Simulation summary

We ran r²SCAN+rVV10//rev-vdW-DF2 on HMe-amd adsorbed on Ni/Si-terminated NiSi(010) (axes b < a < c) (HMe-amd: N,N'-dimethylacetamidine) (remark: the same calculation in rev-vdW-DF2 missed its lab check on binding energies) and found that its harmonic free energy of adsorption at 10 Pa (200 °C) is -1.14 eV, its harmonic free energy of adsorption at 10 Pa (300 °C) is -0.82 eV and its harmonic free energy of adsorption at 10 Pa (400 °C) is -0.50 eV.
We ran r²SCAN+rVV10//rev-vdW-DF2 on AlH₂(CH₃) surface species on a Ni₂Al₃(101̄1) slab with aluminum termination (remark: the same calculation in rev-vdW-DF2 missed its lab check on binding energies) and found that its harmonic free energy of adsorption at 10 Pa (200 °C) is -1.32 eV, its harmonic free energy of adsorption at 10 Pa (300 °C) is -1.07 eV and its harmonic free energy of adsorption at 10 Pa (400 °C) is -0.81 eV.
When SiF₄* on Si-terminated HfSi(210) (cell axes b < c < a) is calculated with rev-vdW-DF2 (remark: this method missed its lab check on binding energies), the harmonic free energy of adsorption at 10 Pa (200 °C) is 0.74 eV, the harmonic free energy of adsorption at 10 Pa (300 °C) is 0.95 eV and the harmonic free energy of adsorption at 10 Pa (400 °C) is 1.16 eV.
When Ti(CH₃)Cl₃ on the Si/Ti-terminated (0001) surface of Ti₅Si₃ is calculated with optB88-vdW//rev-vdW-DF2 (remark: the same calculation in rev-vdW-DF2 missed its lab check on binding energies; the program warned about an electronic state; some starts fell apart, so it may be short-lived), the harmonic free energy of adsorption at 10 Pa (200 °C) is -1.37 eV, the harmonic free energy of adsorption at 10 Pa (300 °C) is -1.08 eV and the harmonic free energy of adsorption at 10 Pa (400 °C) is -0.80 eV.
When CH₂C(OH)CHCO* on Rh(100) is calculated with RPBE//rev-vdW-DF2 (remark: the same calculation in rev-vdW-DF2 missed its lab check on binding energies), the harmonic free energy of adsorption at 10 Pa (200 °C) is -0.16 eV, the harmonic free energy of adsorption at 10 Pa (300 °C) is 0.17 eV and the harmonic free energy of adsorption at 10 Pa (400 °C) is 0.48 eV.
We ran RPBE//rev-vdW-DF2 on C2H4 adsorbed on Hf/N-terminated HfN(100) (remark: the same calculation in rev-vdW-DF2 missed its lab check on binding energies) and found that its harmonic free energy of adsorption at 10 Pa (200 °C) is 0.61 eV, its harmonic free energy of adsorption at 10 Pa (300 °C) is 0.85 eV and its harmonic free energy of adsorption at 10 Pa (400 °C) is 1.09 eV.
When CH₃N(CH₃)CH₂CHCH₂* on Al/Cu-terminated θ-CuAl₂(101) is calculated with rev-vdW-DF2 (remark: this method missed its lab check on binding energies), the harmonic free energy of adsorption at 10 Pa (200 °C) is 0.00 eV, the harmonic free energy of adsorption at 10 Pa (300 °C) is 0.30 eV and the harmonic free energy of adsorption at 10 Pa (400 °C) is 0.60 eV.
When C₂H₂/D0_23-ZrAl₃(110) (Al-terminated) is calculated with optB88-vdW//rev-vdW-DF2 (remark: the same calculation in rev-vdW-DF2 missed its lab check on binding energies), the harmonic free energy of adsorption at 10 Pa (200 °C) is -1.21 eV, the harmonic free energy of adsorption at 10 Pa (300 °C) is -0.95 eV and the harmonic free energy of adsorption at 10 Pa (400 °C) is -0.69 eV.